{"compound": "rhombohedral MgCd₅Se₆", "space_group": "R3", "system": "As_Se defect (site 2 of 4), substituted fraction x = 1/12", "method": "PET-OMat-S (machine-learned potential)", "substitution energy E_sub [eV]": 1.79}
{"compound": "tetragonal BeGaAlSe₄", "space_group": "I4̄", "system": "In_Al defect, substituted fraction x = 1/8", "method": "DFT-r2SCAN", "substitution energy E_sub [eV]": 0.88}
{"compound": "Si4Ge3Sn", "space_group": "Cmm2", "system": "Co substituting for Si (next to 1 Ge, 2 Si and 1 Sn), 1 in 16", "method": "DFT-HSE06", "remark": "doubtful: it includes the strain energy of another functional's geometry", "substitution energy E_sub [eV]": 1.63}
{"compound": "2H-niobium disulfide", "system": "Se_S defect, substituted fraction x = 1/16", "method": "r²SCAN+D3(BJ)", "substitution energy E_sub [eV]": 0.31}
{"compound": "full-Heusler MnCo₂Si", "system": "Hf_Co defect, substituted fraction x = 1/16", "method": "SOGGA11", "remark": "doubtful: it includes the strain energy of another functional's geometry", "substitution energy E_sub [eV]": 1.50}
{"compound": "3R-YCuO₂", "system": "Ga_Cu defect, substituted fraction x = 1/13", "method": "DFT-r2SCAN", "substitution energy E_sub [eV]": 0.08}
{"compound": "tetragonal TiNbSi₂As₂", "space_group": "P4mm", "system": "Mn_Ti defect, substituted fraction x = 1/4", "method": "vdW-DF2", "remark": "doubtful: it includes the strain energy of another functional's geometry", "substitution energy E_sub [eV]": 1.76}
{"compound": "kesterite-type CZTS", "system": "Ge_Zn defect, substituted fraction x = 1/4", "method": "r²SCAN+rVV10", "substitution energy E_sub [eV]": 2.59}
{"compound": "InGa4As2Sb3", "space_group": "R3m", "system": "P substituting for Sb (site 3 of 3), 1 in 9", "method": "DFT-r2SCAN", "substitution energy E_sub [eV]": -0.30}
{"compound": "trigonal WMoCu₂Al₈", "space_group": "P312", "system": "In_Al defect (next to 6 Al, 3 Cu and 3 W), substituted fraction x = 1/24", "method": "DFT-HSE06", "substitution energy E_sub [eV]": 0.97}
{"compound": "rhombohedral ZnIn₂SnO₆", "space_group": "R3", "system": "Bi_Sn defect, substituted fraction x = 1/7", "method": "PET-OMat-S+D3(BJ) (machine-learned potential)", "substitution energy E_sub [eV]": 2.57}
{"compound": "cubic Ti₃Sn", "space_group": "Pm3̄m", "system": "Cr_Sn defect, substituted fraction x = 1/8", "method": "DFT-r2SCAN", "substitution energy E_sub [eV]": 1.96}
{"compound": "CrPt4", "space_group": "C2/m", "system": "Au substituting for Pt (site 1 of 2), 1 in 24", "method": "PET-OMat-S (machine-learned potential)", "substitution energy E_sub [eV]": 0.44}
{"compound": "Ba6Pt2PdAu", "space_group": "R3", "system": "Cu substituting for Pt (site 1 of 2), 1 in 6", "method": "r²SCAN+rVV10", "substitution energy E_sub [eV]": 2.00}
{"compound": "cubic AuIn₂", "space_group": "Fm3̄m", "system": "Ti_In defect, substituted fraction x = 1/16", "method": "DFT-r2SCAN", "remark": "doubtful", "substitution energy E_sub [eV]": 0.34}
{"compound": "monoclinic ZnGa₄GeN₆", "space_group": "Cm", "system": "Si_Ga defect (site 1 of 2), substituted fraction x = 1/12", "method": "r²SCAN+D3(BJ)-ATM", "substitution energy E_sub [eV]": 0.66}
{"compound": "Ba2Nb5O9", "space_group": "P4/mmm", "system": "In substituting for Nb (5-fold site), 1 in 10", "method": "DFT-PBEsol", "substitution energy E_sub [eV]": 3.01}
{"compound": "tetragonal SrAl₃Si", "space_group": "I4mm", "system": "Sb_Si defect, substituted fraction x = 1/5", "method": "optB88-vdW", "remark": "doubtful: it includes the strain energy of another functional's geometry", "substitution energy E_sub [eV]": 0.22}
{"compound": "tetragonal Sc₅Se₄", "space_group": "I4/m", "system": "Br_Se defect, substituted fraction x = 1/12", "method": "PET-OMAD-S (machine-learned potential)", "substitution energy E_sub [eV]": 1.17}
{"compound": "cubic MgTiNi₄", "space_group": "F4̄3m", "system": "Co_Ni defect, substituted fraction x = 1/16", "method": "DFT-PBEsol", "substitution energy E_sub [eV]": 0.25}
{"compound": "ferroelectric lithium niobate", "space_group": "R3c", "system": "S_O defect, substituted fraction x = 1/24", "method": "DFT-PBEsol", "substitution energy E_sub [eV]": 4.06}
{"compound": "orthorhombic Ta₅GaB₂", "space_group": "Fmmm", "system": "C_B defect, substituted fraction x = 1/8", "method": "rev-vdW-DF2", "remark": "doubtful: it includes the strain energy of another functional's geometry", "substitution energy E_sub [eV]": 0.74}
{"compound": "monoclinic Na₂AcBiSe₄", "space_group": "P2/m", "system": "Ba_Ac defect, substituted fraction x = 1/4", "method": "PET-MAD-S 1.6 (machine-learned potential)", "substitution energy E_sub [eV]": 0.71}
{"compound": "L12 TiCo₃", "system": "Ta_Ti defect, substituted fraction x = 1/8", "method": "vdW-DF-cx", "remark": "doubtful: it includes the strain energy of another functional's geometry", "substitution energy E_sub [eV]": 0.11}